Task: estimate the DFT-r2SCAN result for Mo3Fe (space group Cmmm).
Answer: volume 14.8 Å³/atom

Task: estimate the DFT-r2SCAN result for Zr5SbAs2 (space group I4/mcm).
Answer: volume 20.4 Å³/atom

Q: What does DFT-r2SCAN give for Ga8ZnAg2 (space group C2/m)?
A: The volume is 18.8 Å³/atom.

Task: estimate the DFT-r2SCAN result for AgCu2Pd2Y (space group Imm2).
Answer: volume 16.2 Å³/atom

Q: What does DFT-r2SCAN give for CuGaSnS4 (space group I-4)?
A: The volume is 22.0 Å³/atom.

Q: What does r²SCAN+rVV10 give for C14H17NO3S (space group P2_1)?
A: The volume is 8.9 Å³/atom.

Q: What does DFT-r2SCAN give for Cu9Mg2La (space group P6_3/mmc)?
A: The volume is 14.7 Å³/atom.

Q: What does r²SCAN+rVV10 give for C34H22F4 (space group P-1)?
A: The volume is 9.8 Å³/atom.

Q: What does DFT-r2SCAN give for Pt2CoFe (space group P4/mmm)?
A: The volume is 13.7 Å³/atom.

Q: What does DFT-r2SCAN give for YLa3N4 (space group Pm-3m)?
A: The volume is 17.7 Å³/atom.

Q: What does DFT-r2SCAN give for yttrium(II) oxide (YO) (space group R-3m)?
A: The volume is 18.1 Å³/atom.

Q: What does DFT-r2SCAN give for GaMgSc2 (space group P4/mmm)?
A: The volume is 20.7 Å³/atom.